Calculated properties

According to PBEsol, Ge on C's site in 3C-SiC (space group F-43m) (neutral) has an isotropic on-site force constant of Ge of 25.1 eV/Å².